compound & space group & system & theory & remark & energy released on relaxing charge state -3 from the equilibrium geometry of charge state -4 to its own [eV] & Huang–Rhys factor for lattice relaxation after the charge-state change -4 → -3, evaluated in charge state -3 & effective phonon energy ħΩ in charge state -3, along the -3/-4 configuration coordinate [meV] & energy released on relaxing charge state -4 from the equilibrium geometry of charge state -3 to its own [eV] & Huang–Rhys factor for lattice relaxation after the charge-state change -3 → -4, evaluated in charge state -4 & effective phonon energy ħΩ in charge state -4, along the -3/-4 configuration coordinate [meV] \\
\hline
alpha-alumina & R-3c, No. 167 & Ta substitutional on Al (Ta(Al)), total magnetization (μB): 1 for q = -3, 0 for q = -4, metastable minimum for q = -3 & HISS & one charge is never the lowest (negative U); an unsure charge correction; such values missed their lab check & 1.22 & 22 & 45 & 1.23 & 22 & 45 \\